First-principles data

| Compound | System | Method | Remark | Result |
|---|---|---|---|---|
| Ge(001)-(2×1) with no spectator adsorbates around the reaction site | reaction Cl* + H* → HCl(g) (recombinative desorption) at the two atoms of one dimer (Ge-Cl and Sn-H), 2.56 nm² simulation cell | r2SCAN+rVV10 | - | TS distance between the Cl and H atoms that become bonded 1.56 Å; TS bond length of the Sn–H bond that is cleaved 2.04 Å; TS bond length of the Ge–Cl bond that is cleaved 2.49 Å; lower bound on the imaginary mode frequency at the first-order saddle point 656 cm-1 |
| otherwise clean Ge(001)-2×1 with in-plane strain ε∥ = −3.0% | reaction Cl* + H* → HCl(g) (recombinative desorption) at neighbouring atoms of two dimers in one row (Ge-Cl and Ge-H), 2.41 nm² simulation cell | r2SCAN+rVV10 | - | TS distance between the Cl and H atoms that become bonded 1.43 Å; TS bond length of the Ge–H bond that is cleaved 2.05 Å; TS bond length of the Ge–Cl bond that is cleaved 2.60 Å; lower bound on the imaginary mode frequency at the first-order saddle point 63 cm-1 |
| otherwise H-covered 4H-SiC(000-1) with bilayer steps | reaction Cl* + H* → HCl(g) (recombinative desorption) at an atom of a step's edge and the lower terrace's nearest (Si-Cl and C-H), 2.62 nm² cell | r2SCAN+rVV10 | the saddle may be that of another motion | TS distance between the Cl and H atoms that become bonded 1.31 Å; TS bond length of the C–H bond that is cleaved 2.66 Å; TS bond length of the Si–Cl bond that is cleaved 3.97 Å; lower bound on the imaginary mode frequency at the first-order saddle point 243 cm-1 |
| otherwise H-covered Si(001)-2×1, with one As atom just under the site | reaction Cl* + H* → HCl(g) (recombinative desorption) at the two atoms of one dimer (Si-Cl and Si-H), 2.36 nm² cell | r2SCAN+rVV10 | - | TS distance between the Cl and H atoms that become bonded 1.62 Å; TS bond length of the Si–H bond that is cleaved 1.72 Å; TS bond length of the Si–Cl bond that is cleaved 3.37 Å; lower bound on the imaginary mode frequency at the first-order saddle point 608 cm-1 |
| Si(001)-(2×1) with spectator H adatoms and a single Ga atom in the closest equivalent top-layer site without a direct bond to the reaction site | reaction Cl* + H* → HCl(g) (recombinative desorption) at the two atoms of one dimer (Si-Cl and Si-H), bare Ga (no H), cell area 2.36 nm² | r2SCAN+rVV10 | the saddle may be that of another motion | TS distance between the Cl and H atoms that become bonded 1.28 Å; TS bond length of the Si–H bond that is cleaved 4.03 Å; TS bond length of the Si–Cl bond that is cleaved 3.15 Å; lower bound on the imaginary mode frequency at the first-order saddle point 106 cm-1 |
| otherwise chlorine-covered silicon (001)-(2×1) surface with SB steps in the rebonded configuration | reaction Cl* + H* → HCl(g) (recombinative desorption) at two neighbouring rebonded atoms at a step's foot (Si-Cl and Ge-H), 4.73 nm² simulation cell | r2SCAN+rVV10 | the saddle may be that of another motion | TS distance between the Cl and H atoms that become bonded 1.29 Å; TS bond length of the Ge–H bond that is cleaved 3.67 Å; TS bond length of the Si–Cl bond that is cleaved 2.55 Å; lower bound on the imaginary mode frequency at the first-order saddle point 247 cm-1 |
| otherwise chlorine-covered silicon (001)-(2×1) surface with SB steps in the rebonded configuration | reaction Cl* + H* → HCl(g) (recombinative desorption) at two neighbouring rebonded atoms at a step's foot (Si-Cl and Si-H), 4.73 nm² simulation cell | r2SCAN+rVV10 | the saddle may be that of another motion | TS distance between the Cl and H atoms that become bonded 1.29 Å; TS bond length of the Si–H bond that is cleaved 3.76 Å; TS bond length of the Si–Cl bond that is cleaved 2.54 Å; lower bound on the imaginary mode frequency at the first-order saddle point 257 cm-1 |
| clean NiSi(010) (Pnma setting, b the shortest axis) | etch step HCl(g) → Cl (on 2 Ni) + H (on 1 Si) (HCl breaking its H-Cl bond), in-plane supercell area: 1.13 nm2 | r2SCAN+rVV10 | the surface is metastable, as it has a lower form | Cl-H separation at the saddle point (bond broken in the reaction) 1.40 Å; lower bound for the TS imaginary mode (magnitude) 70 cm-1 |